Simulation summary

Calculations on CuInSe2 (11-20) [R3m, no. 160] (6.1 Å thick) with PBEsol yield an electron affinity χ of 4.62 eV. When CuInSe2 (chalcopyrite, I-42d) is measured, the electron affinity is 4.6 eV (p-type).